| Crystal | System | Method | Remark | Zn 2p3/2 BE shift from the substrate signal [eV] |
|---|---|---|---|---|
| amorphous InGaZnO4 with 6.9 OH per nm² | surface Zn atom (bonded to 4 O; 2.5 Å below the adsorbate-free surface's top heavy atom) beside reacted ClF3 (split into ClF2O (with O from the slab, on In) and F (on In)), coverage 0.86 per nm² | HSE06 ΔSCF on r2SCAN+rVV10 geometries | its lab check passed, but had no case like this; one small patch, and a learned potential made the glass; the surface is metastable, as it has a lower form; other products may be lower | 0.36 |